Computed values

HSE06@PBE run on MgBr2 (C2/m) finished: theoretical Eg = 5.6 eV [experiment: MgBr2 (P-3m1): band gap = 8.2 eV]